Computed values

antimony arsenide (space group No. 160) by GGA-PBEsol (remark: doubtful: it includes the strain energy of another functional's geometry) → mixing energy relative to Sb and As in the R-3m structure -10.64 meV per atom